Calculated properties

CdBe₃S₃Se in R3m
functional: DFT (PBEsol)
remark: doubtful
average electronic part of the relative permittivity: 6.214
lattice thermal conductivity (κ_xx + κ_yy + κ_zz)/3 at 300 K: 4.393 W/mK
κ_L (⊥ c, 300 K): 6.089 W/mK
c-axis lattice thermal conductivity at 300 K: 1.001 W/mK
isotopically pure lattice thermal conductivity κ_pure at 300 K, averaged over x, y and z: 4.435 W/mK
orientationally averaged refractive index in the long-wavelength limit: 2.493